AM05 run on AgZn₂InSe₄ (space group I-42m, no. 121) finished: V/N = 25.6 Å^3/atom